First-principles data

the reaction AlH(N(CH3)2)* → Al(N(CH3)2)* + H* on Al/Ru-terminated RuAl(110); r2SCAN+rVV10//rev-vdW-DF2 (remark: this method puts whole depositions too far uphill; the slab's lower magnetic state isn't used); reaction energy at infinite separation of the adsorbed species 0.10 eV
the reaction SiH* → H* + Si* on Si-terminated Mo3Si(110) precovered with 4.4 Cl per nm², 1.35 nm² cell; r2SCAN+rVV10//rev-vdW-DF2 (remark: not checked against measurements); reaction energy at infinite separation of the adsorbed species 0.31 eV
reaction Al(hfac)Cl* → Al(hfac)* + Cl* on Al/Cu-terminated θ-CuAl2(101), hfac: hexafluoroacetylacetonate; rev-vdW-DF2 (remark: this method puts whole depositions too far uphill); reaction energy at infinite separation of the adsorbed species 0.38 eV
surface reaction Al(N(CH₃)₂)(C5H5)(ad) → Al(C5H5)(ad) + N(CH₃)₂(ad) on Al-terminated Ni₂Al₃ (10-11); rev-vdW-DF2 (remark: this method puts whole depositions too far uphill); reaction energy at infinite separation of the adsorbed species 0.00 eV
biaxially strained GaAs(110) (+3.0% in plane, otherwise clean), reaction CH3* + H* → CH4(g) (recombinative desorption) at two bonded surface atoms (Ga-CH3 and As-H), periodic surface cell, 1.44 nm²; r2SCAN+rVV10 (remark: not checked against measurements); reaction energy to the separated products -0.08 eV; reaction energy, final state = products on the surface before desorption -0.27 eV; desorption energy E_des (gaseous product) 0.19 eV
amorphous SiOₓ with x = 1.75 (modelled as Si40O70), reaction Si-Si + NH3 → Si-NH2 + H-Si of one molecule with one Si-Si bond, at one 2.31 Å bond picked as typical, with the attacked Si bonded to 3 O and 1 Si, and the leaving Si to 3 O and 1 Si at angles of 104°, 112° and 113° to the bond; rev-vdW-DF2 on r2SCAN+rVV10 geometries (remark: the same calculation in r2SCAN+rVV10 missed its lab check on reaction energies; the glass is a bond-switching model); product-state energy with the free molecule plus empty glass as the zero of energy (negative = more stable) 0.59 eV
RhO(CH₂CHCH₂)* fragmentation step giving RhO* + CH₂CHCH₂* on an Rh(100) slab; optB88-vdW//rev-vdW-DF2 (remark: this method puts whole depositions too far uphill); reaction energy at infinite separation of the adsorbed species -0.02 eV
reaction Al(C2H5)2(hfac)* → Al(C2H5)2* + hfac* on Al/Cu-terminated η2-CuAl(001) (axes b < c < a), hfac: hexafluoroacetylacetonate; rev-vdW-DF2 (remark: this method puts whole depositions too far uphill); reaction energy at infinite separation of the adsorbed species 0.72 eV
amorphous SiO2 with 4.1 OH per nm², reaction O-H* + O-SnMe3* → (O)2SnMe2* + CH4 (later ligand exchange; following O-H* + SnMe4 → O-SnMe3* + CH4; the grafted Sn is bonded to one O of the surface), 1.45 nm² cell; HSE06-D3(BJ)//r2SCAN+rVV10 with a CCSD(T) cluster correction (remark: not checked against measurements; may be largely strain; one patch of a glass that a learned potential made); reaction energy to the separated products -0.26 eV; reaction energy excluding product desorption -0.49 eV; desorption energy of the gaseous byproduct 0.23 eV
H₂O* → OH* + H* on Ru(0001) at a p-cymene precoverage of 0.6 nm⁻², 1.59 nm² cell, cymene: p-cymene; RPBE//rev-vdW-DF2 (remark: not checked against measurements); reaction energy at infinite separation of the adsorbed species -0.26 eV
elementary step ZrBr₄(ads) + SiH₃(ads) → ZrBr₃(ads) + SiH₃Br(ads) on Si-terminated ZrSi₂(021) (c < a < b axis setting); optB88-vdW//rev-vdW-DF2 (remark: this method puts whole depositions too far uphill); reaction energy at infinite separation of the adsorbed species 0.82 eV
the reaction CH2CC* → CH2* + C2* on Al-terminated NiAl(100); r2SCAN+rVV10//rev-vdW-DF2 (remark: not checked against measurements); reaction energy at infinite separation of the adsorbed species 0.18 eV
cyclo[CH(SiI)CHCHCHCH](ads) → cyclo[CH(Si)CHCHCHCH](ads) + I(ads) on Mo/Si-terminated MoSi₂(110) (tetragonal phase); r2SCAN+rVV10//rev-vdW-DF2 (remark: not checked against measurements); reaction energy at infinite separation of the adsorbed species 0.24 eV
the reaction BH3* → BH2* + H* on Ir(111) precovered with 21.3 B per nm², 1.03 nm² cell; rev-vdW-DF2 (remark: not checked against measurements; the surface itself rearranges; the layer rearranges into a higher form than its reference, and a lower one may exist; the search may have missed a lower arrangement of the layer); reaction energy at infinite separation of the adsorbed species -0.82 eV
hydroxylated wurtzite ZnO(10-10), with 3.0 terminal OH, 3.0 bridging OH and 3.0 H2O per nm², etch step *Zn + *OH + HBr(g) → *Zn-Br + H2O(g) (HBr turning OH into H2O), supercell cross-section 1.34 nm²; HSE06-D3(BJ)//r2SCAN+rVV10 (remark: not checked against measurements); ΣE(isolated products) − ΣE(isolated reactants) -1.20 eV; E(adsorbed products) − E(separated reactants) -1.66 eV; desorption energy E_des of the volatile product 0.47 eV
Ge(001)-2x1:F, reaction H(g) + F* → HF(g) (abstraction by a radical) at a surface Ge atom, periodic surface cell, 2.56 nm²; RPBE//r2SCAN+rVV10 (remark: not checked against measurements); energy change on going from the separated reactants to the separated products -1.55 eV
SiBrCH₃* dissociation to SiCH₃* + Br* at the (110) surface of molybdenum; rev-vdW-DF2 (remark: not checked against measurements); reaction energy at infinite separation of the adsorbed species -1.82 eV
Al(CH₃)₃Br(ads) → Al(CH₃)₂Br(ads) + CH₃(ads) on Al-terminated ZrAl3-type ZrAl₃(110); r2SCAN+rVV10//rev-vdW-DF2 (remark: this method puts whole depositions too far uphill); reaction energy at infinite separation of the adsorbed species -0.78 eV
hydroxylated monoclinic HfO2(-111), with 2.3 terminal OH, 2.3 bridging OH and 2.3 H2O per nm², reaction O-H* + Hf(NEtMe)4 → O-Hf(NEtMe)3* + HNEtMe (first ligand exchange), 1.31 nm² cell; RPBE//r2SCAN+rVV10 (remark: not checked against measurements; other bonds change too); final-state energy with the by-product desorbed, referenced to the isolated reactants 0.59 eV; desorption energy of the gaseous byproduct -0.46 eV
the reaction CH3C(CH2)NCCHN* → CH3C(CH)NCCHN* + H* on Co/Si-terminated CoSi2(110); r2SCAN+rVV10//rev-vdW-DF2 (remark: not checked against measurements); reaction energy at infinite separation of the adsorbed species -0.11 eV
surface dissociation step SiHI₂* + * → SiHI* + I* on Si/Ti-terminated Ti₅Si₃(0001); optB88-vdW//rev-vdW-DF2 (remark: not checked against measurements; the program warned about an electronic state); reaction energy at infinite separation of the adsorbed species -1.29 eV
SiFI₂(ads) → SiFI(ads) + I(ads) on Si-terminated Mo₅Si₃(110); RPBE//rev-vdW-DF2 (remark: not checked against measurements); reaction energy at infinite separation of the adsorbed species -1.32 eV
CCHCHCHCCHCHC* fragmentation step giving CHCHCCHCHC* + CHC* on an Pt(111) slab; r2SCAN+rVV10//rev-vdW-DF2 (remark: not checked against measurements); reaction energy at infinite separation of the adsorbed species 0.62 eV
amorphous phase of Hf₂Si₂O₅N₂, reaction Si-N + HBr → Si-Br + H-N of one molecule with one Si-N bond, at one 1.75 Å bond picked for a low transition state and as typical, with the attacked Si bonded to 2 O and 2 N, and the leaving N to 3 Si at angles of 110° and 120° to the bond; r2SCAN on r2SCAN+rVV10 geometries (remark: the same calculation in r2SCAN+rVV10 missed its lab check on reaction energies; a learned potential made the glass; other bonds change too; the search is unsure in glasses with a metal; the attacked bond doesn't fully break); product-state energy with the free molecule plus empty glass as the zero of energy (negative = more stable) 1.33 eV